We ran DFT-r2SCAN on cobalt-site nickel (6-fold site) in nonacobalt octasulfide (Co<sub>9</sub>S<sub>8</sub>) (space group I4/mmm) (substituted fraction x = 1/18) and found that its cell parameter a is 6.897 angstrom, its c-axis length is 9.748 angstrom, its doped-site bond distance d<sub>avg</sub>, averaged over the 6 nearest neighbours is 2.369 angstrom and its volume change per atom is 1.048 %. We ran DFT-r2SCAN on a (110) film of CoFe (about 10 Å thick, with Ag for the outermost Fe) and found that its workfunction is 4.64 eV. We ran DFT-PBE on a FeSbAs(100) slab (space group Pmn2<sub>1</sub>) (slab thickness = 7.6 Å) (remark: doubtful) and found that its workfunction is 4.43 eV. We ran DFT (LDA) on Si substituting for Ir in Zr2Ir (space group I4/mcm) (1 in 8) and found that its density of states N(E) averaged over approximately E<sub>F</sub> ± 0.4 eV is 1.167 states/eV per atom. When a sheet of BiSbSeTe<sub>2</sub> (space group P2/m) (layer count 3) is calculated with HSE03, the theoretical energy band gap is 0.60 eV. We ran PET-OMat-S (machine-learned potential) on a (110)-oriented surface of tetrataenite (FeNi) (slab thickness = 5.2 Å) and found that its surface energy γ is 2.49 J/m². When a t-zirconium dioxide(100) slab (slab thickness = 7.2 Å) is calculated with HSE06@PBE, the theoretical smallest direct gap is 5.428 eV. As measured, ZrO2 (tetragonal, P42/nmc) has a smallest direct gap of 5.87 eV (film, nanostructure, 5 nm layers in Al2O3 nanolaminate, Al2O3 absorption subtracted, optical transmission and reflection). When an orthorhombic perovskite magnesium metagermanate(100) slab (slab thickness = 10.3 Å) is calculated with PBEsol+D3(BJ), the electron affinity is 4.26 eV.